Calculated properties

Task: estimate the DD-r2SCAN result for a defect pair of a magnesium atom occupying an indium lattice site and a nitrogen atom occupying an oxygen lattice site in cubic In2O3 (ground-state configuration in each charge state) (remark: not checked against measurements).
Answer: relaxation volume ΔV_rel of the +1 charge state, Fermi energy at the valence band edge -0.4 Å^3 and charge-state +1 relaxation volume, Fermi level pinned to the conduction band edge 5.3 Å^3

Task: estimate the GGA-PBEsol result for interstitial gold in cubic AsB (F-43m) (at the global minimum of its migration energy profile) (remark: not checked against measurements).
Answer: relaxation volume ΔV_rel of the +1 charge state, Fermi energy at the valence band edge 26.5 Å^3 and charge-state +1 relaxation volume, Fermi level pinned to the conduction band edge 25.4 Å^3

Q: What does r²SCAN give for a defect pair of a gallium atom occupying a zirconium lattice site and an oxygen-site vacancy in monoclinic O2Zr (ground-state configuration in each charge state) (remark: not checked against measurements)?
A: The relaxation volume ΔV_rel of the +1 charge state, Fermi energy at the valence band edge is -3.8 Å^3, the charge-state +1 relaxation volume, Fermi level pinned to the conduction band edge is -3.7 Å^3, the change in formation energy per unit tensile biaxial strain in the (001) plane for charge state +1 with the Fermi level at the valence band maximum is 133 meV/% and the dE^f/dε under [100] uniaxial tension, charge state +1, E_F = E_V is 39 meV/%.

Q: What does DD-r2SCAN give for a defect pair of a calcium atom occupying an aluminum lattice site and a nitrogen-site vacancy in wurtzite AlN (P63mc) (ground-state configuration in each charge state) (remark: not checked against measurements)?
A: The relaxation volume ΔV_rel of the +1 charge state, Fermi energy at the valence band edge is 11.1 Å^3, the charge-state +1 relaxation volume, Fermi level pinned to the conduction band edge is 18.1 Å^3, the change in formation energy per unit tensile biaxial strain in the (001) plane for charge state +1 with the Fermi level at the valence band maximum is -206 meV/%, the rate of change of the formation energy with uniaxial-stress tensile strain along [100], q = +1, Fermi energy at the valence band edge, lowest value over orientations is -85 meV/% and the max ∂E_form/∂ε for [100] uniaxial stress, tension positive, maximum taken over orientations, charge state q = +1, ε_F = VBM is -50 meV/%.